formula, symmetry, theory, shear modulus [GPa], modulus of elasticity [GPa], Poisson ratio (ν), density ρ [g/cm³], bulk modulus of elasticity [GPa], elastic anisotropy (universal index)
SmBS3, Pna21, r2SCAN meta-GGA, 26.5, 69.4, 0.31, 4.30, 59.4, 1.6